DFT results

Pb3SeTe2 [C2/c, no. 15]; mBEEF; theoretical bandgap energy 0.9 eV
Co3Pt4Cu [P4/mmm, no. 123], (1 1 0) slab, 3.8 Å film; PBEsol+DMFT; theoretical bandgap energy 0.0 eV
Ba2CuSi2O7 [P-421m, no. 113]; r2SCAN0; theoretical bandgap energy 5.2 eV
PbSe2 [Pa-3, no. 205], (1 1 0) slab, 7.6 Å film; HSE06; theoretical bandgap energy 0.0 eV
ThCuPO [P4/nmm, no. 129], (1 0 0) slab, 7.7 Å film; BEEF-vdW (remark: doubtful: the gap is so narrow that the bands may be crossed or inverted); theoretical bandgap energy 0.1 eV
Sb3Te2 [C2/m, no. 12]; r2SCAN; theoretical bandgap energy 0.0 eV
Cr2NiB2 [Immm, no. 71], (1 0 0) slab, 10.6 Å film; HSE06; theoretical bandgap energy 0.0 eV
K2Sc2TeSeS2 [Cm]; TASK; theoretical bandgap energy 1.9 eV
Hf3Sc3Au8 [Amm2, no. 38]; HSE06; theoretical bandgap energy 0.0 eV
RbKAg2Te2 [P-3m1, no. 164], (11-20) slab, 11.8 Å film; WC; theoretical bandgap energy 1.3 eV
ZrPtNi2Pd2 [Imm2, no. 44]; LDA; theoretical bandgap energy 0.0 eV
Pb3SnSe4, (110) slab, about 12 Å thick ({100} on the underlying cubic axes), with Cd for the outermost Sn; HSE06; theoretical bandgap energy 1.0 eV
Fr4HgAsP [P21/m, no. 11]; B3LYP; theoretical bandgap energy 1.1 eV
KScSe2 [P-3m1]; N12-SX; theoretical bandgap energy 2.4 eV
HgZn2SSe2 [I-4m2, no. 119]; HSE06; theoretical bandgap energy 1.4 eV
Pb3Sn2S4Se [I4mm], (100) surface, 8.3 Å film; HSE06 (remark: doubtful: the cells may differ in a second way, such as a distortion that only some of them made, so their differences needn't come from the stated change); theoretical bandgap energy 1.5 eV
InPd2SbBi [C2/m]; HSE06; theoretical bandgap energy 0.0 eV
YPd2Ga [Pnma, no. 62], (1 0 0) slab, 10.9 Å film; HSE06; theoretical bandgap energy 0.0 eV
Ti2TaFe [P4/mmm, no. 123]; HSE06; theoretical bandgap energy 0.0 eV
Mg2CdO3 [P2/m]; HSE06; theoretical bandgap energy 3.2 eV
Pt4Cu3Al [C2/m], (100) surface, 9.9 Å film; HSE06; theoretical bandgap energy 0.0 eV
RuCo2CuAl4 [I4/mmm, no. 139], (1 0 0) slab, 5.9 Å film; HSE03; theoretical bandgap energy 0.0 eV
Sr5NbV3O15 [P3m1, no. 156]; HSE06; theoretical bandgap energy 3.2 eV
SrCa3Ge2 [Pmc21, no. 26], (1 1 0) slab, 4.3 Å film; PBEsol; theoretical bandgap energy 0.0 eV